crystal; symmetry; system; functional; remark; result; measured
KLuO2; R-3m; -; r2SCAN meta-GGA; -; formation energy -2.77 eV per atom; -
AlGaAg2Sr; Imm2; on the lattice of SrAg2GaSn; HSE06 hybrid DFT; -; calculated band gap 0.00 eV; -
TiCs2Se3; Cmcm; -; DFT (PBEsol); -; bulk modulus 23 GPa; -
ScRhH6; R-3m; -; PET-OMat-S (machine-learned potential); -; volume 7.4 Å³ per atom; -
ordered Ta0.5Nb1.5PN; Cm; -; MS0; doubtful: it includes the strain energy of another functional's geometry; formation energy -0.79 eV per atom; -
alpha-V2O5; Pmmn; +3% biaxial strain in the (100) plane; PBEsol0; -; calculated band gap 4.31 eV; unstrained V2O5 (Pmmn): band gap = 2.2 eV
La2SrO2F4; I4/mmm; -; HSE06 hybrid DFT; -; calculated band gap 4.46 eV; -
cubic MgO2; -; +3% uniaxial strain along [001], other dimensions held; WC; without LO-TO splitting; highest zone-center phonon frequency 878 cm⁻¹; -
CoRuMo6; Pm-3; -; HISS; doubtful; volume 14.7 Å³ per atom; -
PtPdIn; C2/m; +3.6% shear strain between [010] and [001]; PET-OMAD-S (machine-learned potential); without LO-TO splitting; highest zone-center phonon frequency 190 cm⁻¹; -
MgC2; C2/m; -; r2SCAN meta-GGA; -; mean distance from the Mg site to its 9 nearest neighbours 2.477 Å; -
Hf2YN3; I4/mmm; -; HSE06 hybrid DFT; -; "elastic constant C33 539.3 GPa; elastic constant C44 162.8 GPa; Poisson's ratio (Hill average) 0.205; longitudinal speed of sound in a polycrystal 6.623 km/s; transverse speed of sound in a polycrystal 4.034 km/s; elastic Debye temperature 573.4 K"; -